HSE06+BSE predicts that BaSiO₃ (space group P2₁2₁2₁) ((001)-plane biaxial strain: +1.2%) has a reflectance at 589 nm of 7.733 % and a refractive index at 589 nm of 1.770. In the lab, unstrained BaSiO3 (P212121) shows a refractive index of 1.67. HSE12 gives ordered HgSe₀.₇₅S₀.₂₅ (space group Cc) (remark: doubtful: the cells may differ in a second way, such as a distortion that only some of them made, so their differences needn't come from the stated change) a reflectance at 589 nm of 24.98 %. DFT-LDA gives Y₃Mg₂ (space group P4/mmm) (under an applied pressure of 6 GPa) a reflectance at 589 nm of 56.74 %, an extinction coefficient at 589 nm of 3.422 and an extinction coefficient at 193 nm of 1.673. r2SCAN meta-GGA predicts that SnCoLa₅ (space group P4/mmm) ((001) biaxial strain, ε_∥ = -3.6%, ε_⊥ = 0) has a reflectance at 589 nm of 60.27 %, a refractive index at 589 nm of 2.778, an extinction coefficient at 589 nm of 3.700, a refractive index at 193 nm of 0.963 and an extinction coefficient at 193 nm of 2.149. DFT (PBEsol) predicts that PbIr (space group Cmcm) has a reflectance at 589 nm of 56.53 %, a refractive index at 589 nm of 2.639, an extinction coefficient at 589 nm of 3.322, a refractive index at 193 nm of 1.207 and an extinction coefficient at 193 nm of 2.150. r2SCAN meta-GGA gives Ga₂Ni₃Se₂ (space group R-3m) a reflectance at 589 nm of 44.93 %, a refractive index at 589 nm of 3.093, an extinction coefficient at 589 nm of 2.390, a refractive index at 193 nm of 1.629 and an extinction coefficient at 193 nm of 2.455. DFT (PBEsol) predicts that Au₃Cu₃Pt₂ (space group Pm) (Pm configuration, 43% heteroatomic pairs) has a reflectance at 589 nm of 68.11 %, a refractive index at 589 nm of 1.724, an extinction coefficient at 589 nm of 3.768 and an extinction coefficient at 193 nm of 1.620. mBEEF predicts that inverse perovskite InSc₃N (under uniaxial strain of +1.5% in the [001] direction, other dimensions fixed) has a reflectance at 589 nm of 46.20 %, a refractive index at 589 nm of 3.807, an extinction coefficient at 589 nm of 2.280, a refractive index at 193 nm of 1.080 and an extinction coefficient at 193 nm of 2.070. TASK predicts that AlNi₅Se₂ (space group I4/mmm) ((001) biaxial strain, ε_∥ = +2.25%, ε_⊥ = 0) has a reflectance at 589 nm of 55.19 %, a refractive index at 589 nm of 2.583, an extinction coefficient at 589 nm of 3.197, a refractive index at 193 nm of 1.854 and an extinction coefficient at 193 nm of 1.377. DFT (PBEsol) gives BiRu₂O₆ (space group P-31m) a reflectance at 589 nm of 20.02 %, a refractive index at 589 nm of 2.464, an extinction coefficient at 589 nm of 0.569, a refractive index at 193 nm of 1.858 and an extinction coefficient at 193 nm of 1.640. EV93 gives NbHf₃C₂Si₂ (space group P-6m2) a reflectance at 589 nm of 50.64 %, a refractive index at 589 nm of 3.417, an extinction coefficient at 589 nm of 2.860, a refractive index at 193 nm of 2.063 and an extinction coefficient at 193 nm of 2.292. DFT (PBEsol) predicts that CoTiGe (space group P-62m) (under an applied pressure of 5 GPa) has a reflectance at 589 nm of 55.93 %, a refractive index at 589 nm of 3.578, an extinction coefficient at 589 nm of 3.393, a refractive index at 193 nm of 1.737 and an extinction coefficient at 193 nm of 2.052.